Calculated properties

rhombohedral Sc2NiOs3 (#166) was studied in r2SCAN, where its energy of formation equals -0.44 eV per atom.
Within r2SCAN, tetragonal Mg6NiRh2 (#136) is found to have a width of hyperbolic range of 0.00 eV and a mean interband ε2 from 800 to 2500 nm of 32.